According to r2SCAN+rVV10, orthorhombic TiNBr (space group Pmmn, no. 59) has a theoretical layer band gap of 0.90 eV.
At the r2SCAN+rVV10 level, Ac2GeBr2 (space group P-3m1) shows a theoretical layer band gap of 0.78 eV and a theoretical layer band gap with spin-orbit coupling of 0.72 eV.
According to HSE06, trigonal PtS₂O₆F₂ (space group P3̄, no. 147) has a theoretical layer band gap of 3.39 eV.
According to HSE06, rhombohedral Ca₂P₂Se₆ (space group R3̄, no. 148) has a theoretical layer band gap of 3.42 eV.
At the r2SCAN+rVV10 level, Mg2IBr3 (space group P-3m1) shows a theoretical layer band gap of 5.24 eV and a theoretical layer band gap with spin-orbit coupling of 4.99 eV.
According to HSE06, monoclinic CrI₃ (space group C2/m, no. 12) has a theoretical layer band gap of 2.00 eV.
According to HSE06, tetragonal BaIrGa (space group P4/nmm, no. 129) has a theoretical layer band gap of 0.43 eV.
At the HSE06 level, monoclinic AgIrBr₄ (space group C2/m, no. 12) shows a theoretical layer band gap of 1.87 eV.
According to HSE06, rhombohedral Al₂P₂Se₆ (space group R3, no. 146) has a theoretical layer band gap of 1.34 eV.
At the HSE06 level, monoclinic ordered Hf₀.₅Zr₀.₅Se₂ (space group C2/m, no. 12) shows a theoretical layer band gap of 1.20 eV.
According to HSE06, triclinic NbS₂ICl (space group P1̄, no. 2) has a theoretical layer band gap of 2.48 eV.
At the HSE06 level, triclinic CoSb₂O₃Cl₂ (space group P1̄, no. 2) shows a theoretical layer band gap of 3.92 eV.
According to r2SCAN+rVV10, rhombohedral La₂TeI₂ (space group R3̄m, no. 166) has a theoretical layer band gap of 0.00 eV.
According to HSE06, rhombohedral CoMn₃O₈ (space group R3̄m, no. 166) has a theoretical layer band gap of 3.04 eV.
At the HSE06 level, monoclinic C₁₂H₈N₄O₁₄Pr₂ (space group C2/c, no. 15) (remark: 4f levels left out) shows a theoretical layer band gap of 4.59 eV.
According to r2SCAN+rVV10, monoclinic Cs₄PaO₄ (space group C2/m, no. 12) has a theoretical layer band gap of 0.00 eV.
According to HSE06, orthorhombic AgHg₂O₂(NO₃) (space group Pnma, no. 62) has a theoretical layer band gap of 2.81 eV.
According to r2SCAN+rVV10, trigonal Cm₂SiBr₂ (space group P3̄m1, no. 164) has a theoretical layer band gap of 0.00 eV and a theoretical layer gap of one spin of 0.99 eV.
According to r2SCAN+rVV10, monoclinic TaNb₂S₆ (space group C2/m, no. 12) has a theoretical layer band gap of 0.00 eV.
At the HSE06 level, monoclinic Cu₂TiF₈ (space group C2/m, no. 12) shows a theoretical layer band gap of 5.01 eV.
At the r2SCAN+U+rVV10 level, monoclinic Fe(SO₄)₂ (space group C2/m, no. 12) shows a theoretical layer band gap of 0.16 eV and a theoretical layer least direct gap within one spin of 0.27 eV.
According to HSE06, rhombohedral Bi₂Te₃ (space group R3̄m, no. 166) has a theoretical layer band gap of 1.48 eV.
At the HSE06 level, orthorhombic KB₅O₆(OH)₄·2H₂O (space group Aea2, no. 41) shows a theoretical layer band gap of 6.74 eV.
At the r2SCAN+rVV10 level, monoclinic C₂H₃CuN₄ (space group P2₁/c, no. 14) shows a theoretical layer band gap of 2.88 eV.